Calculated properties

r2SCAN-D4//ωB97X-D3(BJ) run on precursor complex for gas-phase conversion of MoOCl₄ and SiF(OSiH₃)₃ into MoOCl₃F and SiCl(OSiH₃)₃, singlet; second reactant: a molecular model of a fluoride; surface modeled: silica (remark: not checked against measurements) finished: enthalpy at 298 K relative to the separated reactants = -42.8 kJ/mol
r2SCAN+rVV10//rev-vdW-DF2 run on TaBr₃(a) → TaBr₂(a) + Br(a) on the Si-terminated (101̄2) face of TaSi₂ (remark: this method puts whole depositions too far uphill; the surface itself rearranges) finished: reaction energy (each species adsorbed separately) = -0.03 eV
ωB97X-D3(BJ) run on gaseous CaI, name: calcium monoiodide finished: zero-point energy = 0.017 eV, harmonic wavenumber = 280 cm-1
DD-PBE0 run on O interstitial in an amorphous In-Zn mixed oxide (In:Zn = 2:1 by moles of metal), Fermi level at the CBM, chemical potential set by ½O₂, site forming a peroxide-type O–O dimer in the 0 charge state, with In neighbors at 2.17 and 2.18 Å from one atom and 2.14 and 2.26 Å from the other (remark: a learned potential made the glass; not checked against measurements, and a related check on crystals missed; one site in one model) finished: formation energy (charge 0) = 0.77 eV, formation energy (charge -2) = -0.99 eV
PBE0-D3(BJ)//ωB97X-D3(BJ) run on Ir(CO)₃⁻ + SiH₃⁺ ion-pair channel of gas-phase Ir(SiH₃)(CO)₃ under electron impact (remark: not checked against measurements) finished: thermochemical threshold energy at 0 K = 8.72 eV
RPBE//rev-vdW-DF2 run on CH₂NH on Ru/Si-terminated RuSi(110) (CsCl prototype) (remark: the same calculation in rev-vdW-DF2 missed its lab check) finished: adsorption energy (negative if bound) = -0.39 eV, formation energy (against CH4(g), NH3(g) and H2(g)) = 2.07 eV
RPBE on r2SCAN geometries run on a vacancy of Ni in amorphous Ni60Nb40, mean over sites (remark: not checked against measurements; a learned potential made the glass; only 2 sites gave a value; sites were chosen for an easy hop of the host's atom) finished: formation energy (against bulk Ni) = 1.65 eV
HISS run on near-interface V_O for SiO₂ on the polar c-plane faces of 4H-SiC, 2.6 Å into the amorphous SiO₂ from interface 1, the Si face (0001) of 4H-SiC against SiO₂, site bonded to 2 Si (remark: one site in one model; a metastable level in HSE06; the carrier is trapped on other atoms nearby; the same calculation in HSE06 missed its lab check) finished: transition level above valence band of 4H-SiC (+1/0) = 0.56 eV
r2SCAN+rVV10 run on lone Mo adatom on the Pb-alloyed Cu(100) surface, with Pb in 25% of top-layer sites (remark: this method missed its lab check on metal adatoms; the adatom is metastable, as it's lower once it enters or rearranges the surface; functionals disagree on its spin; the added element's arrangement is assumed) finished: adsorption energy from the free atom (negative if bound) = -2.367 eV
r2SCAN+rVV10 run on BF₃/MgO(100) adsorption system with a bare substrate, molecularly adsorbed at 0.71 per nm² (remark: not checked against measurements) finished: adsorption energy (negative if bound) = -2.31 eV
r2SCAN run on W on the Si site at the (114)[11̄0] symmetric tilt grain boundary in C11b WSi₂, occupying an Si lattice site 1.7 Å away from the interface plane, one antisite in 0.82 nm² (remark: not checked against measurements) finished: segregation energy from a substitutional site in bulk WSi2 (negative if bound) = -1.89 eV
rev-vdW-DF2//r2SCAN+rVV10 run on Si(110), with one H on each top Si atom, etch step Cl2(g) → Cl (on a further H) + Cl (on the site's own Si and its neighbour Si), with the surface's Si-Si (the named bond) and Si-H parted, which frees HCl (the first reaction of Cl2 near the Si-Si chain bond of (*Si)(*SiH)SiCl2; once the site has reacted with 1 HCl), 1.25 nm² cell (remark: not checked against measurements) finished: adsorption energy before reaction (negative if bound) = -0.27 eV, reaction energy (from the separated reactants to the product) = -0.69 eV
DD-PBE0 on HSE06 geometries run on beta-Ga2O3 (C2/m), vacancy of Ga, charge +2, spin 3/2, on the Ga site with 4 O at a mean 1.84 Å, about C1 symmetry, nucleus: O with 2 Ga at 1.98 to 2.00 Å, with the most spin (remark: a lower, rearranged state exists; the state is in doubt; the ground state is unsure) finished: isotropic ¹⁷O hyperfine coupling a = -15.3 MHz, axial ¹⁷O hyperfine coupling b (A∥ = a + 2b) = -45.6 MHz, quadrupole coupling eQVzz/h of ¹⁷O = -15.0 MHz, net spin on the atom (in its Voronoi cell) = 0.953 electrons
r2SCAN+rVV10 run on pseudomorphic Ta/Ir(111) finished: lower principal misfit strain (positive if stretched) (against its own bcc (110)) = -17.7 %, higher principal misfit strain (positive if stretched) (against its own bcc (110)) = 0.8 %, biaxial misfit strain (positive if stretched) (against fcc (111) at the same volume per atom) = -7.6 %
r2SCAN+rVV10 run on freestanding anatase (I41/amd) TiO₂ (100) slab with 8 cation layers, 2×1 supercell, 4 HCl adsorbed on each surface per 72 Å² cell (remark: not checked against measurements) finished: mean bond length of Cl bound to 1 cation (at the surface) = 2.27 Å, mean Bader charge of Cl bound to 1 cation (at the surface) = -0.57 e, mean bond length of Cl bound to 2 cations (at the surface) = 2.48 Å, mean Bader charge of Cl bound to 2 cations (at the surface) = -0.65 e, mean bond length of O bound to 2 cations (at the surface) = 1.82 Å, mean Bader charge of O bound to 2 cations (at the surface) = -1.03 e
ωB97M-V/SMD//B3LYP-D4 with 12 explicit outer waters run on aqueous half-reaction [MoO2F2(OH)(H2O)]⁻ + H⁺ + e⁻ ⇌ [MoOF2(OH)2]⁻ + H2O (remark: the method's mean absolute error on like measurements is 0.19 V) finished: standard reduction potential vs SHE = 0.37 V
PBEsol run on Al adatom on Al/V-terminated D022 Al3V(112), unreconstructed surface (remark: the same calculation in r2SCAN missed its lab check on pure metals' adatoms; the saddle point is unconfirmed; uses lower magnetic states in which it wasn't relaxed; this ideal face wouldn't be stable in equilibrium) finished: migration barrier (along [11-1]) = 0.43 eV, activation energy of diffusion, formation plus migration (along [11-1], stoichiometric crystal at 300 °C) = 1.10 eV, migration barrier (across [11-1]) = 0.54 eV, activation energy of diffusion, formation plus migration (across [11-1], stoichiometric crystal at 300 °C) = 1.21 eV, migration barrier counted from the lowest metastable state on its path (across [11-1]) = 0.49 eV
transition-state theory on r2SCAN+rVV10 run on clean Ru(0001) surface, reaction HfCl4 → HfCl3* + Cl* at a full inhibitor layer of 1,3-dimethylimidazol-2-ylidene (bound by IMe → C5H7N2* + ½ H2; 3.8 per nm²), in-plane cell area 1.57 nm², pressure of the gas 10 Pa (remark: not checked against measurements; an unconfirmed saddle; with estimated vibrations) finished: Arrhenius activation energy of the reaction from the adsorbed state (250 °C) = 1.75 eV, log10 of the prefactor of the reaction from the adsorbed state in s⁻¹ (250 °C) = 12.0, log10 of the rate constant of the reaction from the adsorbed state in s⁻¹ (250 °C) = -4.8, log10 of the reverse rate constant in s⁻¹ (250 °C) = 6.3, log10 of the forward rate per site in s⁻¹, ignoring the reverse reaction (250 °C) = -13.3
ωB97M-V//ωB97X-D3(BJ) run on gaseous WFCl3, name: trichlorofluorotungsten finished: change in the cation's energy on relaxing from the neutral's geometry = -0.36 eV, change in the anion's energy on relaxing from the neutral's geometry = -1.12 eV
rev-vdW-DF2 run on CH₃I on Al/Ir-terminated IrAl(110) finished: zero-point energy change on adsorption = 0.02 eV, net Bader charge on the adsorbate = 0.19 e, work function change on adsorption (one adsorbate per 1.02 nm²) = -0.90 eV, highest harmonic wavenumber of the adsorbate = 3098 cm-1
DD-PBE0 run on H2O impurity (one molecule, intact or as two OH) in amorphous 3:2:1 In-Ga-Zn oxide, at a site beside a void where it rests at charge 0 as two hydroxyls, with O bonded to Ga at 1.96 Å, In at 2.11 Å, and O bonded to Ga at 2.01 Å, Zn at 2.15 Å, In at 2.28 Å, Fermi level at the conduction band minimum, against water vapour (remark: a learned potential made the glass; not checked against measurements, and a related check on crystals missed; without dispersion; one site in one model) finished: formation energy (charge 0) = -1.24 eV
transition-state theory on optB88-vdW//r2SCAN+rVV10 run on bare Ge(100), with buckled dimers (p(2×2)), reaction AsH3 → AsH2* + H*, 1.28 nm² cell, gas at 10 Pa (remark: r2SCAN+rVV10 missed its lab check on sticking probabilities; a by-product's leaving isn't counted; a lower path may exist; the product can fall back, so it assumes a further step that takes 1 s) finished: log10 of the net rate per site in s⁻¹, ignoring competing reactions (150 °C) = 2.9, log10 of the net rate per site in s⁻¹, ignoring competing reactions (250 °C) = 0.3, log10 of the net rate per site in s⁻¹, ignoring competing reactions (350 °C) = -1.6, log10 of the net rate per site in s⁻¹, ignoring competing reactions (450 °C) = -2.9
r2SCAN run on beta-Si3N4 (P63/m), Pd on Si's site, in its lowest form at each charge (remark: the spin is unsure; not checked against measurements) finished: relaxation volume (charge -1, Fermi level at the valence band top) = 12.0 Å³, relaxation volume (charge -1, Fermi level at the conduction band bottom) = 9.7 Å³
B3LYP-D4/C-PCM with no outer waters run on [In(C₃H₄N₂)(OH)(H₂O)₄]2+ cation in aqueous media, octahedral, singlet, ligand bound by 1 ring N, protonated at ring N; ligand, in any protonation state: imidazole finished: highest harmonic wavenumber = 3811 cm-1
r2SCAN run on P42/mnm SnO₂ with [Br_O] = 1.1×10²¹ cm⁻³ (2.08% of O sites), periodic array of neutral dopants, at the undoped r2SCAN lattice, site symmetry m, no spin-orbit coupling (remark: not checked against measurements) finished: calculated band gap of the undoped host = 1.787 eV
one-shot HSE06 on r2SCAN+rVV10 orbitals and geometries run on t-ZrO₂ (101) slab in vacuum (P42/nmc, 6 cation layers), clean slab, indexed to a 3.6 × 3.6 × 5.2 Å bulk cell (remark: this method missed its lab check; the k-mesh can miss a band edge) finished: ionisation energy (from the bulk band edge, mean of both faces) = 8.29 eV
RPBE + harmonic transition-state theory on rescaled rev-vdW-DF2 geometries and vibrations run on inward O diffusion at Rh(100), 10.4 O/nm² adlayer (6/cell), weakest-bound atom, subsurface ≤ 2.15 Å deep → 2.15–4.3 Å deep, most stable site of each range, rest on the surface (remark: not checked against measurements; the layer reconstructs the surface, and other reconstructions may be lower) finished: log10 of the rate constant in s⁻¹ (200 °C) = -11.4, log10 of the rate constant in s⁻¹ (300 °C) = -7.1, log10 of the rate constant in s⁻¹ (400 °C) = -4.1
r2SCAN+rVV10 run on α-cristobalite SiO₂(101) surface with 4.9 single silanol groups per nm², band of the skeletal bend at Mo bonded to three N and O (mixed with the skeletal bend at C bonded to three C and N; Mo-N stretch of N bonded to C and Mo; the higher in wavenumber of 2 such; one mode per cell) at the reacting site after the step O-H* + Mo(NtBu)2(NMe2)2 → O-Mo(NtBu)2(NMe2)* + HNMe2, supercell cross-section 1.6 nm² (remark: not checked against measurements; the product may have lower forms) finished: infrared intensity (per cell, field normal to the surface) = 4.6 km/mol
HSE06 on r2SCAN geometries run on InGaZnO₄ (amorphous, quench rate = 270 K/ps), O atom (bonded to 2 In, 1 Ga and 1 Zn; 3.73 Å from the defect) at interstitial H (charge +1; as a hydroxyl; nearest metals Ga at 2.3 Å, Zn at 2.5 Å, Zn at 2.6 Å, Ga at 2.6 Å and Zn at 2.8 Å) (remark: such values missed their lab check; a learned potential made the glass; includes a lasting rearrangement of the glass) finished: quadrupole coupling C_Q of ¹⁷O = 3.06 MHz
RPBE on rescaled r2SCAN geometries run on Ir (Fm-3m), Cl trapped at a vacancy, Cl next to 9 Ir, including the vacancy's formation, Cl taken from HCl with release of H2 (remark: not checked against measurements) finished: solution energy (without zero-point energy) = 5.40 eV, solution energy (with zero-point energy from r2SCAN) = 5.39 eV
RPBE//rev-vdW-DF2 run on elementary step SiI₂N(CH₃)₂* + * → SiIN(CH₃)₂* + I* on tetragonal MoSi₂(112) with Si termination (remark: the saddle has no imaginary mode on a rigid slab) finished: activation barrier from the adsorbed reactant = 0.04 eV
scalar-relativistic r2SCAN run on neutral Rh atom interacting with a neutral Sb atom in vacuum, spin-polarized (unrestricted), lowest state found finished: expectation value of S² (0.8 Å apart) = 2.01, expectation value of S² (0.9 Å apart) = 2.01, expectation value of S² (1 Å apart) = 2.01, expectation value of S² (1.1 Å apart) = 2.01, expectation value of S² (1.2 Å apart) = 2.05, expectation value of S² (1.3 Å apart) = 2.07